gaseous TaCl4I⁺, doublet, cation of: tetrachloroiodotantalum by ωB97X-D3(BJ) -> shortest center-to-ligand Ta-Cl distance 2.207 Å, longest center-to-ligand Ta–Cl distance 2.349 Å, Ta–I interatomic distance 2.742 Å, smallest Cl–Ta–Cl bond angle 96 °, max. bond angle Cl-Ta-Cl 151 °, smallest angle between Ta–Cl and Ta–I bonds at the same Ta atom 68 °
gaseous TaCl4(OCH2CF3), name: tetrachloro(2,2,2-trifluoroethoxo)tantalum by ωB97X-D3(BJ) -> shortest center-to-ligand Ta-Cl distance 2.272 Å, longest center-to-ligand Ta–Cl distance 2.322 Å, Ta–O interatomic distance 1.869 Å, smallest Cl–Ta–Cl bond angle 87 °, max. bond angle Cl-Ta-Cl 123 °, smallest angle between Ta–Cl and Ta–O bonds at the same Ta atom 85 °
gaseous TaCl4(OH)⁺, doublet, cation of: tetrachloro(hydroxo)tantalum by ωB97X-D3(BJ) -> shortest center-to-ligand Ta-Cl distance 2.219 Å, longest center-to-ligand Ta–Cl distance 2.453 Å, Ta–O interatomic distance 1.814 Å, smallest Cl–Ta–Cl bond angle 63 °, max. bond angle Cl-Ta-Cl 123 °, smallest angle between Ta–Cl and Ta–O bonds at the same Ta atom 90 °
gaseous TaCl4(OSiMe3) by PBE0-D3(BJ) -> minimum Ta-Cl distance from the central atom to a ligand 2.295 Å, longest Ta-Cl bond length, centre to ligand 2.345 Å, central-atom-to-ligand Ta-O distance 1.808 Å, IAO partial charge of the central Ta atom 1.46 e, q(Ta) of the central atom from Bader analysis 2.73 e
gaseous TaCl4(OPh)⁺, doublet, cation of: tetrachloro(phenoxo)tantalum by ωB97X-D3(BJ) -> shortest center-to-ligand Ta-Cl distance 2.235 Å, longest center-to-ligand Ta–Cl distance 2.259 Å, Ta–O interatomic distance 2.071 Å, smallest Cl–Ta–Cl bond angle 93 °, max. bond angle Cl-Ta-Cl 122 °, smallest angle between Ta–Cl and Ta–O bonds at the same Ta atom 84 °
gaseous TaCl3(NEtMe)⁻, singlet, anion of: trichloro(ethylmethylamido)tantalum by ωB97X-D3(BJ) (remark: a ground state's spin is unsure) -> shortest center-to-ligand Ta-Cl distance 2.375 Å, longest center-to-ligand Ta–Cl distance 2.398 Å, Ta–N interatomic distance 1.960 Å, smallest Cl–Ta–Cl bond angle 92 °, max. bond angle Cl-Ta-Cl 157 °, smallest angle between Ta–Cl and Ta–N bonds at the same Ta atom 94 °